| Formula | Space group | Method | Average distance from the Sc site to its 6 nearest neighbors [angstrom] |
|---|---|---|---|
| monoclinic Sc$_8$SeS$_5$Te$_6$ | Pm | r²SCAN+D3(BJ) | 2.746 |
| monoclinic ScInCl$_6$ | C2 | HSE06+D3 | 2.497 |
| monoclinic ScY$_3$Ca$_2$O$_8$ | Cm | r²SCAN | 2.178 |